Calculated properties

With r2SCAN, we obtain for a missing Hf atom in o-HfO₂ (space group Pca2₁) (total magnetic moment 0 μB for q = 0 and 1 μB for q = -1) (remark: the same atoms are lower as another defect; a lower electronic state was found; the carrier changes its orbital on the way; one vibration describes it poorly; such barriers missed their lab check, and real ones can be far lower) a hole capture barrier Eb (classical, CCD, initial charge state q = -1) of 0.39 eV.
Calculations on the aqueous cleavage of the Si-N bond of Si(NH2)2F-NHSiH3 (a cluster model of silicon nitride) by HO2⁻ (keeping its O-O bond) (with 3 extra explicit water molecules and 1 M etchant, via an associative route) with LC-ωPBE-D3(BJ)/SMD//B3LYP-D4 (remark: this method missed its lab check) yield a ΔG of the reactant complex vs. separated reactants (25 °C) of 13.8 kJ/mol, a ΔG_TS1 relative to the sum of the isolated reactants (Si–O bond making, T = 25 °C) of 32.5 kJ/mol, a Gibbs energy change from the separated reactants to the first intermediate (adduct) at 25 °C of -4.4 kJ/mol, a relative free energy at 25 °C of the adduct formed as the second intermediate, with the sum of the isolated reactants set to zero of 27.9 kJ/mol, a G_rel of the 3rd TS (Si-N bond-breaking step, T = 25 °C, zero at isolated reactants) of 42.2 kJ/mol and a Gibbs free energy of the product complex relative to the separated reactants at 25 °C of -21.9 kJ/mol.
With ωB97M-V without VV10//ωB97X-D3(BJ), we obtain for gaseous Mo(NH2)2 (name: diamidomolybdenum) a permanent dipole moment of 0.90 D.
Calculations on the gas-phase dissociative electron attachment e⁻ + BH2(OEt) → BH2⁻ + OEt with ωB97M-V//ωB97X-D3(BJ) (remark: not checked against measurements; a ground state's spin is unsure; a structure keeps a stray imaginary mode) yield a thermodynamic energy threshold E_thr at 0 K of 5.72 eV.
Calculations on the dissociative (e,2e) reaction of gas-phase CF₂BrI leading to neutral CF₂Br and the I⁺ ion with ωB97M-V//ωB97X-D3(BJ) yield a thermodynamic energy threshold E_thr at 0 K of 12.35 eV.
Calculations on Mn in place of Ti paired with a vacancy of O at the 180° domain wall on (100) in tetragonal PbTiO3 (with a and b clamped to SrTiO3, charge 0, defect at (0.5, 0.5, 0.5) and (0.5, 0.5, 0) of the non-polar parent's cell, one defect per 65 Å² of wall) with r2SCAN on r2SCAN+rVV10 geometries (remark: not checked against measurements; the defect partly reverses its neighbours; the wall slides freely from some places; the wall is held partway through a step, so it depends on the defects' spacing) yield a trapping energy of the defect at the domain wall, positive if attractive of 0.058 eV.
With HSE06, we obtain for substitutional Fe in diamond cubic Si (space group Fd-3m) (charge +1, spin 3/2, about Cs symmetry, nucleus: Si with 4 Si at 2.36 to 2.38 Å, 3.8 Å from the atom with the most spin, mean of 2 alike) (remark: not fully relaxed; may be spin-contaminated; not a gapped ground state in this method; sensitive to the k-mesh; the isotropic part lacks core polarization) a weakest principal silicon-29 hyperfine coupling of -1.41 MHz, a ²⁹Si A-tensor principal component of second-largest magnitude of -2.98 MHz and a largest-magnitude principal value of the ²⁹Si hyperfine tensor of -3.95 MHz.
Calculations on a Be substitutional on Si in zinc-blende GeSi (space group F-43m) (modeled as ordered, charge state q = -2, no phonon scattering by electrons or holes) with r2SCAN + T-matrix and Boltzmann transport (remark: this method missed its lab check on dopants that give free carriers; the change in the bonds probably reaches beyond the atoms calculated; the real, disordered material conducts heat much less well) yield a defect concentration for a 10% reduction in lattice thermal conductivity at room temperature of 3.3e+19 per cm³ and a defect concentration for a 50% reduction in lattice thermal conductivity at room temperature of 4e+20 per cm³.
With PBE0-D3(BJ)//ωB97X-D3(BJ), we obtain for the reactant complex of the gas-phase abstraction Pt(CH3)2(cod) + CH3 → Pt(CH2)(CH3)(cod) + CH4 (doublet; cod: 1,5-cyclooctadiene) (remark: not checked against measurements) an enthalpy relative to the separated reactants at 298 K of -30.5 kJ/mol.
Calculations on the gas-phase dissociative ionization e⁻ + MoCl4(NMe2) → MoCl3(NMe2)⁺ + Cl + 2 e⁻ with B2GP-PLYP-D3(BJ)//ωB97X-D3(BJ) (remark: not checked against measurements; spin-contaminated) yield a thermodynamic energy threshold E_thr at 0 K of 9.77 eV.
With BEEF-vdW on rev-vdW-DF2 geometries, we obtain for an ordered monolayer of the alkyne C10H18 (R-C≡CH → RCC* + ½ H2, R = octyl) on unmodified cobalt (0001) (3.81 molecules/nm², 1 per cell) (remark: not checked against measurements) a per-molecule reaction energy ΔEr (from the uncoated surface and gaseous reactant, ΔEr < 0 favorable) of -1.75 eV and a Φ_bare of 5.14 eV.
With r2SCAN+rVV10, we obtain for a Pca2_1 ZrO₂ (101) slab in vacuum (10 cation layers) (c as the polar axis, unpassivated, surface polarity assigned as cleaved) (remark: not checked against measurements; the film left that phase as it relaxed, and what it became depends on the search) a distance between cation planes 1 and 2, counting from the positively polarised side of 1.333 Å, a distance between cation planes 2 and 3, counting from the positively polarised side of 2.208 Å, a distance between cation planes 3 and 4, counting from the positively polarised side of 1.524 Å, a distance between cation planes 4 and 5, counting from the positively polarised side of 2.095 Å, a distance between cation planes 5 and 6, counting from the positively polarised side of 1.568 Å and a distance between cation planes 6 and 7, counting from the positively polarised side of 2.095 Å.
Calculations on the dissociative (e,2e) reaction of gas-phase PH₂Cl leading to neutral PHCl and the H⁺ ion with B2GP-PLYP-D3(BJ)//ωB97X-D3(BJ) (remark: not checked against measurements) yield a thermodynamic energy threshold E_thr at 0 K of 16.74 eV.
Calculations on a Ga atom (bonded to 4 O; 3.65 Å from the defect) at interstitial H (charge -1; as a hydroxyl; nearest metals Zn at 2.4 Å, Zn at 2.5 Å, Ga at 2.5 Å, Zn at 2.8 Å and In at 3.1 Å) in amorphous In-Ga-Zn oxide (In:Ga:Zn = 1:3:2) with r2SCAN (remark: such values missed their lab check; a learned potential made the glass; metals trap two of the electrons, and in HSE06 such forms are almost never as stable as charge +1; includes a lasting rearrangement of the glass) yield a ⁷¹Ga quadrupole coupling constant (C_Q) of -16.6 MHz and a ηQ of 0.54.
With transition-state theory on optB88-vdW//r2SCAN+rVV10, we obtain for the reaction [C4H3N]H* + MoCl5 → [C4H3N]MoCl4* + HCl at a full inhibitor layer of pyrrole (bound by pyrrole → C4H4N* + ½ H2; 4.7 per nm²) on bare W(110) (1.48 nm² cell, gas at 10 Pa) (remark: not checked against measurements; each molecule is taken to wait as the bound ion; from a constrained structure, not a true saddle; the adsorbed precursor is ionized, so this holds only at about one per cell; the separated products may be too high; with estimated vibrations) a log10(r_net / s⁻¹) per site at 250 °C, competing reactions neglected of -1.3, a log10(r_net / s⁻¹) per site at 400 °C, competing reactions neglected of 1.5 and a log10(r_net / s⁻¹) per site at 550 °C, competing reactions neglected of 2.0.
Calculations on the reaction FeCl₂(CO)₄(g) + e⁻ → FeCl(CO)₄⁻(g) + Cl(g) with PBE0-D3(BJ)//ωB97X-D3(BJ) (remark: not checked against measurements; the double hybrid and the other functionals disagree) yield a thermodynamic energy threshold E_thr at 0 K of -0.08 eV.
With LAK on r2SCAN geometries, we obtain for an In atom (neighbours O at 2.12, 2.18, 2.20, 2.21 and 2.32 Å; nearest metal Ga at 3.02 Å; 3.52 Å from the defect) at an O vacancy holding one H (charge 0; as H on metal; the missing O was bonded to 2 In and 2 Zn; nearest metals Zn at 1.9 Å, In at 2.0 Å, In at 2.5 Å, Zn at 2.8 Å and In at 3.5 Å) in amorphous InGaZnO₄ quenched at 270 K/ps (remark: not checked against measurements; a learned potential made the glass; the isotropic part lacks core polarization; this form is never the stable one in HSE06) a ¹¹⁵In isotropic hyperfine coupling constant of 174 MHz, a ¹¹⁵In A-tensor principal value (smallest by absolute value) of 130 MHz, an intermediate-magnitude principal value of the ¹¹⁵In hyperfine tensor of 135 MHz and a ¹¹⁵In hyperfine interaction along the principal axis of strongest coupling of 256 MHz.
With r2SCAN on r2SCAN+rVV10 geometries, we obtain for an unsupported (-111) nanosheet comprising 6 cationic layers of m-HfO₂ (P21/c) (bare, doped with 1 La for Hf and 1 interstitial H per 44 Å² cell, dopants in the outermost cation layer) (remark: the same calculation in r2SCAN+rVV10 missed its lab check) a La segregation energy with respect to the middle of the slab (negative values favour segregation) of -2.950 eV per La.
With PBEsol, we obtain for a N substitutional on Si in α-MoSi₂ (remark: not checked against measurements) a relaxation volume ΔV_rel of -2.7 Å3, a dE_f/dε for biaxial strain in the (001) plane, tension positive of 241 meV/% and a ∂E_form/∂ε for [100] uniaxial loading with free lateral relaxation, tensile strain positive of 89 meV/%.
With DD-PBE0 on r2SCAN geometries, we obtain for an extra Ru atom in amorphous La2Si2O7 (charge 0, mean over cells) (remark: not checked against measurements; a learned potential made the glass) an overall barrier to travel 10 Å from the most stable position of 2.12 eV.
With r2SCAN+rVV10, we obtain for H2 adsorbed on amorphous Si₃N₄ (4.3 NH₂ and 4.3 NH per nm²) with MoOF₄ chemisorbed at a surface N-H site as N-MoOF₃* after loss of HF (in-plane cell area 1.16 nm²) (remark: one patch of a glass that a learned potential made; the slab has a lower form) a change in surface dipole moment per simulation cell upon adsorption (positive when its positive end faces outward) of 0.00 e Å, a shift in the adsorption energy due to zero-point vibrations of 0.06 eV and an adsorption entropy from harmonic vibrational frequencies at 250 °C and 1 bar of -76 J/(mol K).
With PBEsol, we obtain for B at the Σ11 (113)[1-10] symmetric tilt grain boundary in fcc Rh (one solute atom per 0.84 nm²) (remark: the same calculation in r2SCAN missed its lab check) a ΔE_seg for the lowest-energy segregation site, bulk Rh interstitial reference (negative = attractive) of -0.98 eV.
With r2SCAN+rVV10, we obtain for tetragonal (P42/nmc) Hf0.5Zr0.5O2 with Si on 6.25% of the cation sites (clamped to the polar phase's (111) plane at +2% biaxial strain, in its own lowest orientation, one quasi-random Hf15Zr15Si2O64 cell) (remark: this method missed its lab check; the tetragonal cell is distorted, and is tetragonal only on average) a mean static dielectric constant at fixed strain of 28.2, an out-of-plane static permittivity at fixed strain, fourfold axis about 55° from the film normal of 25.3, a smallest principal component of the clamped static dielectric tensor of 21.3, an intermediate principal static κ at fixed strain of 28.1 and a largest principal static dielectric constant at fixed strain of 35.0.
With rev-vdW-DF2//PBE0-D3(BJ), we obtain for the gas-phase reaction vtms → Si(CH2)(CH3)2 + C2H4 (vtms: vinyltrimethylsilane, SiC5H12) (remark: not checked against measurements) a reaction enthalpy at 298 K of 204.8 kJ/mol.
Calculations on a C atom (in CO; bonded to O, and to Ir of the surface; one of 2 alike) of reacted CoCp(CO)2 (split into C5H5Co (on Ir) and 2 × CO (on Ir)) on Ir(111) (clean surface) (surface coverage 0.98 nm⁻²) with RPBE ΔSCF on r2SCAN+rVV10 geometries (remark: its lab check passed, but had no case like this; other products may be lower) yield a C 1s core-level binding energy relative to EF (calibrated against one experimental peak) of 286.00 eV.
With HSE06 on r2SCAN geometries, we obtain for an In atom (bonded to 6 O; 3.76 Å from the defect) at an O vacancy holding two H (charge +2; as one H on metal and a hydroxyl; the missing O was bonded to 3 In; nearest metals In at 1.8 Å, In at 2.2 Å, In at 2.3 Å, In at 3.7 Å and In at 3.7 Å) in amorphous In-Ga mixed oxide with a molar In-to-Ga ratio of 3:1 (remark: such values missed their lab check, which had only other elements; a learned potential made the glass) a C_Q(¹¹⁵In) of 198 MHz.
With ωB97M-V//ωB97X-D3(BJ), we obtain for the dissociation of rearranged ScCl₃(C₂H₄)⁺ into ScCl₂(C₂H₄) and Cl⁺ in the gas phase (remark: not checked against measurements) a ΔE of dissociation at 0 K of 7.24 eV.
Calculations on the vacancy–Si complex (v_Ga–Si_Ga) in monoclinic Ga₂O₃ (charge -1, spin 1/2, on the Ga site with 4 O at a mean 1.84 Å and the Ga site with 4 O at a mean 1.84 Å, about Cs symmetry, nucleus: Si with 6 O at 1.74 to 1.86 Å, part of the defect, 3.82 Å from the atom with the most spin) with HSE06 (remark: this charge is never the stable one; the isotropic part lacks core polarization) yield a weakest principal silicon-29 hyperfine coupling of 0.24 MHz, a ²⁹Si A-tensor principal component of second-largest magnitude of 1.07 MHz and a largest-magnitude principal value of the ²⁹Si hyperfine tensor of 1.10 MHz.
With DLPNO-CCSD(T)/CBS//B3LYP-D4 plus ωB97M-V/SMD solvation, we obtain for the aqueous reaction HF + Si(OSiH3)4 → SiF(OSiH3)3 + SiH3(OH) (undissociated molecules at 1 mol/L in pure water, no explicit solvent) (remark: checked against only a few measurements; the continuum hydrates HF too weakly) a reaction free energy at 25 °C of -23.9 kJ/mol.
Calculations on an O atom (neighbours Zn at 1.93 Å (which has 4 O), Zn at 1.95 Å (4 O), In at 2.14 Å (6 O), Ga at 2.16 Å (5 O); 3.12 Å from the defect) at an O vacancy (charge 0; the missing O was bonded to 1 Ga and 2 Zn; nearest metals Ga at 1.6 Å, Zn at 1.6 Å, Zn at 2.8 Å, Zn at 3.0 Å and Zn at 3.3 Å) in amorphous phase of In-Ga-Zn-O with 2:1:1 cation stoichiometry with r2SCAN ΔSCF (remark: not checked against measurements; a learned potential made the glass) yield an O 1s binding energy relative to the average for oxygen in the defect-free film of -0.12 eV.
Calculations on the reaction MoOCl4 → MoOCl3* + Cl* on amorphous Al2O3 with 7.2 F per nm² (1.11 nm² cell) with optB88-vdW//r2SCAN+rVV10 (remark: not checked against measurements; one patch of a glass that a learned potential made; the slab has a lower form) yield a ΔE_rxn (separated reactants → adsorbed products) of -1.03 eV.
Calculations on Ge–Si bond oxidation in Ge(SiH₃)(OH)₂-SiH₃ (SiGe cluster model) by aqueous H₂O₂ (stepwise oxidative pathway, 1 M etchant, 6 added explicit waters) with r2SCAN-D4/SMD//B3LYP-D4 (remark: this method missed its lab check; the change with temperature is unreliable; ωB97M-V's barriers for Ge and SiGe are far above those from measured etch rates) yield a log10 of the pseudo-first-order Eyring rate constant per bond in s⁻¹ at 80 °C and 1 mol/L etchant of 1.9.